First-principles data

compound  space group  method  result
CeNa$_{3}$Rh$_{2}$Se$_{6}$  C2/m  r²SCAN  plasma frequency 0.57 eV; rms Fermi velocity 0.98 ×10⁵ m/s; resistivity times mean free path 218 ×10⁻¹⁶ Ω m²; lowest plasma frequency 0.43 eV; highest plasma frequency 0.64 eV; resistivity times mean free path along best axis 187 ×10⁻¹⁶ Ω m²
O$_{3}$SrTa  Pnma  r²SCAN  elastic constant (C44) 62.3 GPa; elastic constant (C55) 118 GPa; elastic constant (C66) 60.5 GPa
LiRbS$_{3}$Zr  P2$_{1}$/m  r²SCAN  electron effective mass 1.10 electron masses
CrFe$_{2}$  I4/mmm  r²SCAN  magnetisation 1.29 T; spin polarisation at Fermi level 16 %